DFT results

Q: What does PBE give for the rhombohedral ordered In0.2Ga0.8As (11-20) surface [R3m, rhombohedral] (4.1 Å film)?
A: The E_vac − E_CBM is 3.7 eV.

Q: What does PBEsol give for the (010) surface of Al2B3P5 [Cm] (3.4 Å film)?
A: The E_vac − E_CBM is 4.2 eV.